{"compound": "a-In-Zn-O (cation ratio In:Zn = 1:2)", "system": "O atom (neighbours Zn at 1.96 Å (which has 4 O), Zn at 2.09 Å (4 O), In at 2.19 Å (6 O), In at 2.21 Å (6 O)), defect-free, melt-quenched sample 3, broadened by 1 eV, energy scale aligned to the experimental peak of ZnO", "method": "r²SCAN with a full core hole", "remark": "not checked against measurements; a learned potential made the glass", "peak cross-section of the O K-edge absorption (1st of 2 peaks) [Mb]": 1.21, "peak cross-section of the O K-edge absorption (2nd of 2 peaks) [Mb]": 0.65}
{"compound": "amorphous In2O3", "system": "O atom (neighbours In at 2.07 Å (which has 5 O), In at 2.12 Å (6 O), In at 2.15 Å (6 O); 2.21 Å from the defect) at an O vacancy (charge +2; the missing O was bonded to 3 In; nearest metals In at 2.0 Å, In at 2.1 Å, In at 2.2 Å, In at 3.4 Å and In at 3.6 Å), 1 eV broadening, energy scale calibrated to ZnO's measured peak", "method": "r²SCAN with a full core hole", "remark": "not checked against measurements; a learned potential made the glass", "peak cross-section of the O K-edge absorption (1st of 2 peaks) [Mb]": 1.10, "peak cross-section of the O K-edge absorption (2nd of 2 peaks) [Mb]": 0.84}
{"compound": "amorphous InGaZnO4 with a low mass density of 4.75 g cm⁻³", "system": "O atom (neighbours Ga at 1.89 Å (which has 4 O), Zn at 2.00 Å (2 O), Zn at 2.13 Å (4 O), In at 2.21 Å (5 O); 2.5 Å from the defect) at an O vacancy (charge 0; the missing O was bonded to 2 In and 1 Zn; nearest metals Zn at 1.6 Å, In at 1.9 Å, In at 2.5 Å, Ga at 3.0 Å and Ga at 3.5 Å), 1 eV broadening, energies calibrated against the measured ZnO peak", "method": "r²SCAN with half a core hole", "remark": "not checked against measurements; a learned potential made the glass", "peak cross-section of the O K-edge absorption (1st of 2 peaks) [Mb]": 0.85, "peak cross-section of the O K-edge absorption (2nd of 2 peaks) [Mb]": 1.39}
{"compound": "a-Ga-Zn-O (cation ratio Ga:Zn = 1:2)", "system": "O atom (neighbours Ga at 1.81 Å (which has 4 O), Zn at 1.94 Å (4 O), Zn at 2.02 Å (4 O), Zn at 2.21 Å (4 O)), defect-free, melt-quenched sample 4, broadened by 1 eV, energy scale aligned to the experimental peak of ZnO", "method": "r²SCAN with a full core hole", "remark": "not checked against measurements; a learned potential made the glass", "peak cross-section of the O K-edge absorption (1st of 3 peaks) [Mb]": 1.05, "peak cross-section of the O K-edge absorption (2nd of 3 peaks) [Mb]": 0.97, "peak cross-section of the O K-edge absorption (3rd of 3 peaks) [Mb]": 0.65}
{"compound": "amorphous In-Ga-Zn oxide (In:Ga:Zn = 3:1:1)", "system": "O atom (neighbours Ga at 1.85 Å (which has 4 O), In at 2.07 Å (6 O), In at 2.14 Å (6 O)), defect-free, quenched sample 5, 1 eV broadening, energy scale calibrated to ZnO's measured peak", "method": "r²SCAN with half a core hole", "remark": "not checked against measurements; a learned potential made the glass", "peak cross-section of the O K-edge absorption (1st of 2 peaks) [Mb]": 1.32, "peak cross-section of the O K-edge absorption (2nd of 2 peaks) [Mb]": 1.12}
{"compound": "a-Ga-Zn-O (cation ratio Ga:Zn = 5:1)", "system": "O atom (neighbours Ga at 1.89 Å (which has 4 O), Ga at 1.91 Å (5 O), Ga at 2.05 Å (5 O); 2.55 Å from the defect) at an O vacancy (charge +2; the missing O was bonded to 3 Ga and 1 Zn; nearest metals Ga at 1.9 Å, Ga at 2.3 Å, Zn at 2.5 Å, Ga at 2.8 Å and Ga at 3.0 Å), 1 eV broadening, energies calibrated against the measured ZnO peak", "method": "r²SCAN with half a core hole", "remark": "not checked against measurements; a learned potential made the glass; includes a lasting rearrangement of the glass", "peak cross-section of the O K-edge absorption (the only peak) [Mb]": 1.57}
{"compound": "amorphous mixed oxide of indium, gallium and zinc in the atomic proportions 1:1:2", "system": "O atom (of a hydroxyl; neighbours Ga at 2.07 Å (which has 5 O), In at 2.12 Å (4 O); H at 0.979 Å; 0.98 Å from the defect) at interstitial H (charge +1; as a hydroxyl; nearest metals Ga at 2.5 Å, In at 2.6 Å, In at 2.7 Å, Ga at 2.9 Å and Zn at 3.0 Å), 1 eV broadening, energies calibrated against the measured ZnO peak", "method": "r²SCAN with a full core hole", "remark": "not checked against measurements; a learned potential made the glass", "peak cross-section of the O K-edge absorption (1st of 2 peaks) [Mb]": 1.35, "peak cross-section of the O K-edge absorption (2nd of 2 peaks) [Mb]": 0.86}
{"compound": "a-In-Zn-O (cation ratio In:Zn = 5:1)", "system": "O atom (neighbours Zn at 1.89 Å (which has 4 O), In at 2.07 Å (5 O), In at 2.14 Å (5 O), In at 2.34 Å (4 O); 2.79 Å from the defect) at an O vacancy (charge 0; the missing O was bonded to 3 In; nearest metals In at 1.5 Å, In at 1.9 Å, In at 2.7 Å, In at 2.8 Å and Zn at 2.9 Å), 1 eV broadening, energies calibrated against the measured ZnO peak", "method": "LAK with a full core hole on r²SCAN geometries", "remark": "not checked against measurements; a learned potential made the glass", "peak cross-section of the O K-edge absorption (1st of 2 peaks) [Mb]": 0.99, "peak cross-section of the O K-edge absorption (2nd of 2 peaks) [Mb]": 0.64}
{"compound": "a-In-Ga-O (cation ratio In:Ga = 1:5)", "system": "O atom (neighbours Ga at 1.86 Å (which has 4 O), Ga at 1.92 Å (5 O), In at 2.12 Å (5 O); 3.59 Å from the defect) at an O vacancy (charge 0; the missing O was bonded to 1 In and 2 Ga; nearest metals Ga at 1.5 Å, In at 1.8 Å, Ga at 2.3 Å, Ga at 3.2 Å and Ga at 3.4 Å), 1 eV broadening, energies calibrated against the measured ZnO peak", "method": "r²SCAN with a full core hole", "remark": "not checked against measurements; a learned potential made the glass", "peak cross-section of the O K-edge absorption (1st of 3 peaks) [Mb]": 0.92, "peak cross-section of the O K-edge absorption (2nd of 3 peaks) [Mb]": 0.97, "peak cross-section of the O K-edge absorption (3rd of 3 peaks) [Mb]": 0.47}
{"compound": "amorphous mixed oxide of indium, gallium and zinc in the atomic proportions 1:4:1", "system": "O atom (neighbours Ga at 1.84 Å (which has 5 O), Ga at 1.89 Å (5 O), Ga at 2.01 Å (6 O)), defect-free, melt-quenched sample 3, broadened by 1 eV, energy scale aligned to the experimental peak of ZnO", "method": "LAK with a full core hole on r²SCAN geometries", "remark": "not checked against measurements; a learned potential made the glass", "peak cross-section of the O K-edge absorption (1st of 3 peaks) [Mb]": 0.99, "peak cross-section of the O K-edge absorption (2nd of 3 peaks) [Mb]": 0.88, "peak cross-section of the O K-edge absorption (3rd of 3 peaks) [Mb]": 0.87}
{"compound": "amorphous mixed oxide of indium, gallium and zinc in the atomic proportions 2:1:1", "system": "O atom (neighbours In at 2.05 Å (which has 5 O), In at 2.12 Å (5 O), In at 2.13 Å (6 O)), defect-free, melt-quenched sample 6, broadened by 1 eV, energy scale aligned to the experimental peak of ZnO", "method": "r²SCAN with a full core hole", "remark": "not checked against measurements; a learned potential made the glass", "peak cross-section of the O K-edge absorption (1st of 4 peaks) [Mb]": 1.03, "peak cross-section of the O K-edge absorption (2nd of 4 peaks) [Mb]": 0.88, "peak cross-section of the O K-edge absorption (3rd of 4 peaks) [Mb]": 0.62, "peak cross-section of the O K-edge absorption (4th of 4 peaks) [Mb]": 0.31}
{"compound": "a-Ga-Zn-O (cation ratio Ga:Zn = 1:1)", "system": "O atom (of a hydroxyl; neighbours Ga at 1.85 Å (which has 4 O), Zn at 1.97 Å (4 O); H at 0.984 Å; 0.98 Å from the defect) at interstitial H (charge +1; as a hydroxyl; nearest metals Ga at 2.4 Å, Zn at 2.5 Å, Ga at 2.6 Å, Zn at 3.1 Å and Zn at 3.1 Å), 1 eV broadening, energies calibrated against the measured ZnO peak", "method": "LAK with a full core hole on r²SCAN geometries", "remark": "not checked against measurements; a learned potential made the glass; includes a lasting rearrangement of the glass", "peak cross-section of the O K-edge absorption (the only peak) [Mb]": 1.56}